The complex formed by an O vacancy and Ge at the Al position in α-Al$_2$O$_3$ (R-3c) (charge -2, spin 1/2, about C1 symmetry, nucleus: Al with 5 O at 1.84 to 2.03 Å, 2.68 Å from the atom with the most spin) was studied in r²SCAN on HSE06 geometries (remark: the isotropic part lacks core polarization), where its isotropic ²⁷Al HFCC equals 70.7 MHz and its axial hyperfine coupling constant b of ²⁷Al with A∥ = a + 2b equals 5.59 MHz.